DFT results

third intermediate in the aqueous cleavage of the Si-N bond of Si(NH2)2(OH)-NHSiH3 (a cluster model of silicon nitride) by NH2OH (by its O), 3 further explicit waters, etchant at 1 mol/L, associative path; at this point: adduct / B3LYP-D4/C-PCM / Si–N distance to the leaving group: 2.032 Å